Simulation summary

r²SCAN+U predicts that Li5Ni2Fe5O12 (Cm) has a formation energy of -1.82 eV per atom.
r²SCANh predicts that CaZn31O16Se16 (C2) has a volume of 16.5 Å³ per atom.
DFT (r2SCAN) predicts that VFe4 (Fmmm) has a density of 7.72 g/cm³, an energy above competing phases of 83 meV/atom, a cohesive energy of 4.68 eV/atom and a states at Fermi level of 0.69 per eV per atom.
r²SCAN, against HSE06's band edges predicts that a P(i) center in SrCa2O3 (P-3m1) has a defect's donor level, below the conduction-band bottom of 2.28 eV, a defect's acceptor level, above the valence-band top of 2.80 eV and a defect's deepest level, from the nearer band edge of 2.42 eV.
DFT (PBEsol) gives the (1 1 4) YZrRu2 surface (P4/mmm) a surface energy of 2.22 J/m².
DFT (r2SCAN) gives Sc2Ni2Ge3 (Cmcm) an elongation of the equilibrium shape of 1.07, a flatness of the equilibrium shape of 1.1, a share of the equilibrium shape on its main form of face of 47 %, a mean surface energy of the equilibrium shape of 1.30 J/m², a formation energy of a 5 nm particle of -0.547 eV per atom and a sphericity of the equilibrium shape of 0.92.
DFT (r2SCAN) predicts that Li2Ba3In5 (P4/mbm) has a formation energy of -0.49 eV per atom.
hybrid DFT (HSE06) predicts that SrNb8O14 (Pbam) has a computed least direct gap of 0.93 eV, a computed band gap with spin-orbit coupling of 0.93 eV, a density of 6.26 g/cm³ and an energy above competing phases of -25 meV/atom.